{"compound": "Ga2Ti8GeO21", "space_group": "No. 44", "method": "B3LYP", "theoretical band gap [eV]": 4.95}
{"compound": "Pt2B", "space_group": "No. 136", "method": "HSE06", "theoretical band gap [eV]": 0.00}